Formula & Space group & System & Functional & Remark & Result \\
\hline
monoclinic IrO$_4$Sr & P2$_1$/c & - & r2SCAN & - & bulk modulus B$_0$ 54 GPa \\
Sc2ZrTaN5 & P-1 & - & r2SCAN & - & volume per atom 13 Å3/atom \\
Ca3MoO5 & C2/c & - & r2SCAN & - & volumetric mass density 4.22 g/cm^3; energy relative to competing phases 106 meV atom⁻¹; cohesive energy 5.70 eV atom⁻¹ \\
BiRu2O5 & P21 & - & r²SCAN+rVV10 & - & ΔE$_f$ -1.1 eV atom⁻¹ \\
triclinic AlAsGeO$_4$ & P$\bar{1}$ & spin-unpolarized & r²SCAN+rVV10 & - & volume per atom 12 Å3/atom \\
monoclinic RhSbSe$_5$Zr & Pm & - & r²SCAN+rVV10 & - & net magnetic moment μ 0.0 μB per atom \\
monoclinic Ba$_2$O$_3$Sn & P2$_1$/c & - & r2SCAN & - & volume per atom 21 Å3/atom \\
Sn2MoO4 & P1 & - & r²SCAN+rVV10 & - & volume per atom 18 Å3/atom \\
cubic Fe$_2$MnNTi$_3$ & F$\bar{4}$3m & - & r2SCAN & - & largest atom-resolved magnetic moment 2.67 μ_B; saturation magnetic polarisation J$_s$ 0.63 T; abs(P(E$_F$)) 27 %; energy gain of the FM state over the most stable alternative spin configuration 47 meV per magnetic atom \\
YSi5 & P1 & - & r2SCAN & - & volumetric mass density 3.08 g/cm^3; energy relative to competing phases 50 meV atom⁻¹; cohesive energy 4.85 eV atom⁻¹; density of states at the Fermi energy 0.14 per eV per atom \\
Mg3Co9Si16O39(CN)F9 & P1 & - & r²SCAN+U & - & ΔE$_f$ -2.7 eV atom⁻¹ \\
monoclinic CoO$_4$Ta & P2$_1$/c & - & r²SCAN+U+rVV10 & - & volume per atom 11 Å3/atom \\
CoTa2O7 & I-4m2 & - & r2SCAN & the magnetic order is undecided & largest atom-resolved magnetic moment 0.52 μ_B; saturation magnetic polarisation J$_s$ 0.09 T; abs(P(E$_F$)) 82 %; energy gain of the FM state over the most stable alternative spin configuration 0.0 meV per magnetic atom \\
rhombohedral HfO$_5$V$_2$ & R$\bar{3}$m & - & r²SCAN+U & - & net magnetic moment μ 0.0 μB per atom \\
Au2SbO3 & P21/c & - & r²SCAN+rVV10 & - & ΔE$_f$ -0.8 eV atom⁻¹ \\
monoclinic Cu$_3$Nd$_2$O$_6$ & C2/m & - & r²SCAN+U & - & volume per atom 12 Å3/atom \\
LiMgPdSn-type CoFeGeMn & - & - & r2SCAN & - & ΔE$_f$ -0.1 eV atom⁻¹ \\
orthorhombic As$_3$Ga$_5$P$_2$ & Cmc2$_1$ & - & HSE06 & - & volume per atom 22 Å3/atom \\
rhombohedral Ir$_3$P$_2$Pt$_2$ & R$\bar{3}$m & - & r²SCAN+rVV10 & - & net magnetic moment μ 0.0 μB per atom \\
ZrAs2Se5 & P-1 & - & r²SCAN+rVV10 & - & volumetric mass density 4.97 g/cm^3; energy relative to competing phases 23 meV atom⁻¹; cohesive energy 3.86 eV atom⁻¹ \\
monoclinic FeTe$_4$ & P2$_1$/c & - & r²SCAN+rVV10 & - & ΔE$_f$ 0.0 eV atom⁻¹ \\
Fe4Co4C & I4/mmm & - & r2SCAN & - & modulus of rigidity 67 GPa; modulus of elasticity in tension 178 GPa \\
hexagonal Ni$_{16}$OS$_{15}$ & P$\bar{6}$m2 & - & r2SCAN & - & largest atom-resolved magnetic moment 1.27 μ_B; saturation magnetic polarisation J$_s$ 0.00 T \\
Ti2Co6NiSi3 & P-3m1 & - & r2SCAN & - & volume per atom 11 Å3/atom \\
hexagonal BiMoS$_3$ & P6$_3$mc & - & r²SCAN+rVV10 & - & volumetric mass density 6.32 g/cm^3; energy relative to competing phases 282 meV atom⁻¹; cohesive energy 4.02 eV atom⁻¹; density of states at the Fermi energy 0.31 per eV per atom \\
Nb4Mn6NiBe & P-3m1 & (01-11) surface, no spin & PBEsol & - & γ$_{surf}$ 3.4 J/m2 \\
rhombohedral Li$_3$PbTe & R$\bar{3}$m & - & r²SCAN+rVV10 & - & net magnetic moment μ 0.0 μB per atom \\
sinhalite (AlBMgO$_4$) & - & - & HSE06 & - & calculated band gap 8.3 eV \\
triclinic KNi$_2$O$_6$Sr$_2$ & P1 & - & r²SCAN+U & - & bulk modulus B$_0$ 105 GPa \\
tetragonal HfVZn$_2$ & P$\bar{4}$m2 & - & r2SCAN & - & largest atom-resolved magnetic moment 1.51 μ_B; saturation magnetic polarisation J$_s$ 0.15 T; abs(P(E$_F$)) 2 % \\
tetragonal CoCrF$_7$ & I$\bar{4}$ & - & the RPA on the spins' coupling (on r²SCAN+U's orbitals) & - & RPA energy gain of ferromagnetic over antiparallel alignment -60 meV per magnetic atom \\
monoclinic N$_2$S$_2$Y$_2$Zr & C2/m & - & r²SCAN+rVV10 & - & volumetric mass density 4.65 g/cm^3; energy relative to competing phases 18 meV atom⁻¹; cohesive energy 6.52 eV atom⁻¹ \\